Sc3Ti5N8 in R-3m by PBEsol -> formation energy -1.98 eV per atom
tetragonal HfPtRhZn in I-4m2, nickel on the platinum site, sublattice concentration 1/8 by PBEsol -> substitution energy 1.19 eV
Ca5PdAg4 in P4/mmm, (110) surface, 7.6 Å film by HSE06 -> work function 2.88 eV
hexagonal AlC2Nb4P in P-6m2, mercury on the aluminum site, sublattice concentration 1/4 by rMS-RPBEl (remark: doubtful: it includes the strain energy of another functional's geometry) -> substitution energy 0.53 eV
Sc4Ga3Ge in Pmm2, Si substituting for Ga (site 1 of 3), 1 in 12 by r2SCAN -> density of states within about 0.4 eV of the Fermi level 0.649 states/eV per atom
Fe7Ga3 in C2/m by OFR2 (remark: doubtful: it includes the strain energy of another functional's geometry) -> formation energy -0.12 eV per atom
Cs2PtCl2Br2 in Pmm2, neutral Pt-on-Br antisite, 28-atom cell by PBEsol (remark: doubtful) -> theoretical widest gap near the Fermi level 1.155 eV
orthorhombic Nb3Ru in Cmcm by LDA (remark: doubtful: it includes the strain energy of another functional's geometry) -> formation energy -0.18 eV per atom